crystal	symmetry	system	theory	remark	change in work of separation per Al solute atom vs. the undoped crystal, without surface relaxation [eV]	maximum traction under rigid separation (estimated at the r2SCAN peak-traction opening) [GPa]	relative shift of the maximum traction from the pure-crystal value, estimated at the opening of maximum traction in r2SCAN [%]
Rh	Fm-3m	cleavage through a sheet of Al on Rh sites in the (111) plane, 4.0 Al per nm² or 1 per 4 primitive cells of the plane, neutral cell, cut between atomic planes 2.19 Å apart	RPBE on rescaled r2SCAN geometries	not checked against measurements	0.00	29.3	-1.6